Crystal, Case, Theory, Remark, ¹¹⁵In NQCC (C_Q) [MHz], Electric-field-gradient (EFG) asymmetry η
low-density amorphous structure of InGaZnO4 at 5.24 grams per cubic centimetre, "In atom (bonded to 5 O; 3.90 Å from the defect) at an O vacancy holding one H (charge +1; as H on metal; the missing O was bonded to 1 Ga and 2 Zn; nearest metals Ga at 1.6 Å, Zn at 2.0 Å, Zn at 2.1 Å, Zn at 3.4 Å and Ga at 3.6 Å)", r²SCAN, "such values missed their lab check, which had only other elements; a learned potential made the glass", -162, 0.54